crystal; system; theory; remark; result
InGaZnO₄ (amorphous); "Ga atom (bonded to 4 O; 3.51 Å from the defect) at interstitial H (charge +1; as a hydroxyl; nearest metals Ga at 2.5 Å, Zn at 2.5 Å, Zn at 2.5 Å, Zn at 2.6 Å and Ga at 3.0 Å)"; HSE06 on r2SCAN geometries; "such values missed their lab check; a learned potential made the glass"; C_Q(⁷¹Ga) 9.9 MHz
amorphous 1:2:1 indium-gallium-zinc oxide; "Ga atom (bonded to 4 O; to 5 O without the defect; 2.62 Å from the defect) at an O vacancy (charge 0; the missing O was bonded to 3 Ga; nearest metals Ga at 1.5 Å, Ga at 1.7 Å, Ga at 2.6 Å, Ga at 3.4 Å and Zn at 3.4 Å)"; LAK on r2SCAN geometries; "such values missed their lab check; a learned potential made the glass"; C_Q(⁷¹Ga) -13.7 MHz
amorphous Ga2O3; "Ga atom (with a share of the trapped electrons; neighbours O at 1.90, 1.94, 2.07 and 2.34 Å; nearest metal Ga at 2.46 Å; 1.66 Å from the defect) at an O vacancy (charge 0; the missing O was bonded to 3 Ga; nearest metals Ga at 1.1 Å, Ga at 1.7 Å, Ga at 2.6 Å, Ga at 3.1 Å and Ga at 3.5 Å)"; LAK on r2SCAN geometries; "such values missed their lab check; a learned potential made the glass"; "C_Q(⁷¹Ga) -27.3 MHz; asymmetry parameter of the nuclear quadrupole interaction 0.54"
amorphous 2:1:2 indium-gallium-zinc oxide; "Ga atom (bonded to 4 O; 2.31 Å from the defect) at an O vacancy holding one H (charge +1; as H on metal; the missing O was bonded to 2 Ga and 1 Zn; nearest metals Ga at 1.8 Å, Zn at 2.1 Å, Ga at 2.3 Å, Zn at 2.9 Å and In at 3.2 Å)"; LAK on r2SCAN geometries; "such values missed their lab check; a learned potential made the glass"; C_Q(⁷¹Ga) 26.7 MHz
amorphous indium gallium oxide with an atomic In:Ga ratio of 3:1; "Ga atom (with a share of the trapped electrons; neighbours O at 1.88, 1.90 and 1.93 Å; nearest metal In at 2.69 Å; 1.7 Å from the defect) at an O vacancy holding one H (charge -1; as H on metal; the missing O was bonded to 1 In and 2 Ga; nearest metals Ga at 1.7 Å, Ga at 1.9 Å, In at 2.0 Å, In at 3.2 Å and Ga at 3.2 Å)"; LAK on r2SCAN geometries; "such values missed their lab check; a learned potential made the glass; it may ionize in a larger cell; metals trap two of the electrons, and in HSE06 such forms are almost never as stable as charge +1"; "C_Q(⁷¹Ga) -23.3 MHz; asymmetry parameter of the nuclear quadrupole interaction 0.41"
amorphous indium gallium oxide with an atomic In:Ga ratio of 1:5; "Ga atom (bonded to 4 O; 3.47 Å from the defect) at an O vacancy (charge 0; the missing O was bonded to 3 Ga; nearest metals Ga at 1.5 Å, Ga at 1.6 Å, Ga at 2.2 Å, Ga at 3.5 Å and Ga at 3.9 Å)"; HSE06 on r2SCAN geometries; "such values missed their lab check; a learned potential made the glass; the sign means little, as η is near 1"; C_Q(⁷¹Ga) -20.4 MHz
amorphous 1:1:2 indium-gallium-zinc oxide; "Ga atom (with a share of the trapped electrons; neighbours O at 1.90, 1.93 and 2.14 Å; nearest metal Ga at 2.55 Å; 1.46 Å from the defect) at an O vacancy (charge 0; the missing O was bonded to 2 Ga and 1 Zn; nearest metals Ga at 1.5 Å, Ga at 1.8 Å, Ga at 3.2 Å, Zn at 3.3 Å and Zn at 3.4 Å)"; DFT-r2SCAN; "such values missed their lab check; a learned potential made the glass; includes a lasting rearrangement of the glass; the sign means little, as η is near 1"; "C_Q(⁷¹Ga) 21.7 MHz; asymmetry parameter of the nuclear quadrupole interaction 0.98"
amorphous indium gallium oxide with an atomic In:Ga ratio of 1:1; "Ga atom (bonded to 4 O; 3.45 Å from the defect) at interstitial H (charge +1; as a hydroxyl; nearest metals In at 2.6 Å, In at 2.7 Å, Ga at 2.8 Å, In at 2.8 Å and Ga at 2.9 Å)"; HSE06 on r2SCAN geometries; "such values missed their lab check; a learned potential made the glass"; C_Q(⁷¹Ga) -7.1 MHz
amorphous In-Ga-Zn oxide (In:Ga:Zn = 1:3:6); "Ga atom (bonded to 4 O; 2.73 Å from the defect) (the higher in coupling of 2 such) at an O vacancy holding two H (charge +2; as one H on metal and a hydroxyl; the missing O was bonded to 1 Ga and 3 Zn; nearest metals Ga at 1.7 Å, Zn at 2.0 Å, Zn at 2.1 Å, Zn at 2.4 Å and Ga at 3.3 Å)"; HSE06 on r2SCAN geometries; "such values missed their lab check; a learned potential made the glass; includes a lasting rearrangement of the glass"; C_Q(⁷¹Ga) 13.5 MHz
amorphous 2:2:1 indium-gallium-zinc oxide; "Ga atom (bonded to 5 O; 3.49 Å from the defect) at interstitial H (charge -1; as a hydroxyl; nearest metals In at 2.5 Å, Zn at 2.5 Å, In at 2.9 Å, Zn at 3.0 Å and In at 3.2 Å)"; LAK on r2SCAN geometries; "such values missed their lab check; a learned potential made the glass; metals trap two of the electrons, and in HSE06 such forms are almost never as stable as charge +1; includes a lasting rearrangement of the glass"; C_Q(⁷¹Ga) 11.4 MHz
amorphous Ga-Zn oxide (Ga:Zn = 1:1); Ga atom (bonded to 4 O at 1.80 to 1.91 Å), defect-free, quenched sample 2; HSE06 on r2SCAN geometries; "such values missed their lab check; a learned potential made the glass"; C_Q(⁷¹Ga) -22.3 MHz
amorphous In-Ga oxide (In:Ga = 1:2); "Ga atom (bonded to 4 O; 3.37 Å from the defect) at an O vacancy (charge +2; the missing O was bonded to 2 In and 1 Ga; nearest metals Ga at 2.1 Å, In at 2.4 Å, In at 2.7 Å, Ga at 3.0 Å and Ga at 3.4 Å)"; DFT-r2SCAN; "such values missed their lab check; a learned potential made the glass; the sign means little, as η is near 1"; "C_Q(⁷¹Ga) -11.7 MHz; asymmetry parameter of the nuclear quadrupole interaction 0.95"